compound, system, method, remark, result
gas-phase reaction Rh(EtCp)(cod) → RhH(cod) + cyclo[C(CHCH3)CHCHCHCH], "cod: 1,5-cyclooctadiene", CCSD(T)//PBE0-D3(BJ), the same calculation in ωB97M-V missed its lab check on main-group barriers, activation enthalpy at 298 K (one step) 334.5 kJ/mol
gaseous RhBr4⁺, "singlet, cation of: rhodium tetrabromide", ωB97X-D3(BJ), -, Rh-Br distance (center to ligand) 2.252 Å; smallest Br-Rh-Br angle 109 degrees; largest Br-Rh-Br angle 110 degrees
protonolysis channel of the gas-phase TiF4 + (CH3)2NNH2 reaction leading to Ti(CH3N(CH3)NH)F3 + HF, -, PW6B95-D3(BJ)//ωB97X-D3(BJ), the same calculation in ωB97M-V missed its lab check on activation energies; the saddle lies below the separated products, "activation enthalpy at 298 K (from separated reactants, singlet path) 21.5 kJ/mol"
the reaction CH3C(CH2)OH* → CH3C(CH)OH* + H* on Ru(10-15), -, r2SCAN+rVV10//rev-vdW-DF2, the same calculation in rev-vdW-DF2 missed its lab check, activation barrier from the adsorbed reactant 0.48 eV; energy of the transition state relative to the gas-phase reactant -1.75 eV